Crystal & Case & Theory & Remark & Result \\
\hline
interstitial Si near the interface of Si4O5N2 on Si(001) & 0.3 Å from interface 1 on the a-Si4O5N2 side, q = +2: 1 N + 3 Si neighbours, q = -2: 1 O + 2 Si neighbours & TASK & one site in one model; one charge is only metastable; includes a wider rearrangement of the stack; a charge may be bound only by the small cell; the same calculation in HSE06 missed its lab check & thermodynamic charge-state transition energy (0/-1) from the top of the silicon valence band 2.39 eV \\
V_Si near the Si3N4/Si(111) interface & 1.7 Å into the Si from interface 1, at a site bonded to 4 Si & DFT (r2SCAN) & one site in one model; one charge is only metastable; the defect moves or rebonds away from this site; the same calculation in HSE06 missed its lab check & thermodynamic charge-state transition energy (+2/+1) from the top of the silicon valence band -0.17 eV; thermodynamic charge-state transition energy (+2/0) from the top of the silicon valence band -0.51 eV; thermodynamic charge-state transition energy (+1/0) from the top of the silicon valence band -0.85 eV; thermodynamic charge-state transition energy (0/-1) from the top of the silicon valence band 1.98 eV; thermodynamic charge-state transition energy (0/-2) from the top of the silicon valence band 1.46 eV \\
O vacancy adjacent to the Si(001)/SiO2 interface in model 3 & at a depth of 4.2 Å in amorphous SiO2 from interface 1, 2-fold coordinated by Si & TASK & one site in one model; one charge is only metastable; the same calculation in HSE06 missed its lab check & thermodynamic charge-state transition energy (+2/+1) from the top of the silicon valence band -1.06 eV; thermodynamic charge-state transition energy (+2/0) from the top of the silicon valence band -2.03 eV; thermodynamic charge-state transition energy (+1/0) from the top of the silicon valence band -3.01 eV \\
vacant Si site near the interface between a pseudomorphic Si0.5Ge0.5 layer and its Si(001) substrate & 7.5 Å into the Si from interface 1, at a site bonded to 4 Si & hybrid DFT (HSE06) & one site in one model; one charge is only metastable; this method missed its lab check & thermodynamic charge-state transition energy (+1/0) from the top of the silicon valence band 0.15 eV; energy from the +1/0 defect level up to the conduction band minimum of silicon 0.98 eV \\
interstitial O near the interfaces of Hf0.5Zr0.5O2 on an interfacial SiO2 layer on Si(001) & 1.5 Å into the amorphous SiO2 from interface 2, the first interface of SiO2 with Hf0.5Zr0.5O2, bonded to 1 O + 1 Si at charge 0, bonded to 2 Si at charge -2 & hybrid DFT (HSE06) & one site in one model; one charge is only metastable; the defect moves or rebonds away from this site; its depth differs with its charge; this method missed its lab check & thermodynamic charge-state transition energy (0/-1) from the top of the silicon valence band -0.07 eV; energy from the 0/-1 defect level up to the conduction band minimum of silicon 1.20 eV; thermodynamic charge-state transition energy (0/-1) measured from the valence band top of amorphous SiO2 3.52 eV; depth of the (0/-1) defect level below the conduction band edge of amorphous SiO2 3.95 eV; thermodynamic charge-state transition energy (0/-1) measured from the valence band top of amorphous Hf0.5Zr0.5O2 3.03 eV; depth of the (0/-1) defect level below the conduction band edge of amorphous Hf0.5Zr0.5O2 2.28 eV \\
a Si vacancy near the interface of HfO2/SiO2 on Si(110) & 4.4 Å into the Si from interface 4, the lower (110) face of Si against SiO2, at a site bonded to 4 Si & hybrid DFT (HSE06) & one site in one model; a nearby site is lower; a lower state of another sort isn't counted; a broken-symmetry spin state; this method missed its lab check & thermodynamic charge-state transition energy (0/-1) from the top of the silicon valence band 0.71 eV; energy from the 0/-1 defect level up to the conduction band minimum of silicon 0.42 eV; thermodynamic charge-state transition energy (0/-1) measured from the valence band top of amorphous HfO2 3.28 eV; depth of the (0/-1) defect level below the conduction band edge of amorphous HfO2 2.27 eV; thermodynamic charge-state transition energy (0/-1) measured from the valence band top of amorphous SiO2 4.29 eV; depth of the (0/-1) defect level below the conduction band edge of amorphous SiO2 3.18 eV \\
O interstitial near the Si(001) interface with Si2N2O & amorphous Si2N2O layer, 4.4 Å away from interface 1, bonded to 2 silicon atom(s) when the charge is 0 and 3 when it is -2 & hybrid DFT (HSE06) & one site in one model; one charge is only metastable; includes a wider rearrangement of the stack; not converged with the cell's size; this method missed its lab check & thermodynamic charge-state transition energy (0/-2) from the top of the silicon valence band 1.51 eV; energy from the 0/-2 defect level up to the conduction band minimum of silicon -0.39 eV; thermodynamic charge-state transition energy (0/-2) measured from the valence band top of amorphous Si2N2O 3.17 eV; depth of the (0/-2) defect level below the conduction band edge of amorphous Si2N2O 1.84 eV \\
H interstitial near the Si(001) interface with Al2O3 & 1.0 Å on the a-Al2O3 side of interface 2, the lower (001) face of Si, +1 state bonded to 1 O, -1 state bonded to 1 Si & hybrid DFT (HSE06) & one site in one model; one charge is only metastable; its rebonding leaves an atom further out short of a bond; its depth differs with its charge; this method missed its lab check & thermodynamic charge-state transition energy (0/-1) from the top of the silicon valence band -0.36 eV; energy from the 0/-1 defect level up to the conduction band minimum of silicon 1.48 eV; thermodynamic charge-state transition energy (0/-1) measured from the valence band top of amorphous Al2O3 2.99 eV; depth of the (0/-1) defect level below the conduction band edge of amorphous Al2O3 2.45 eV \\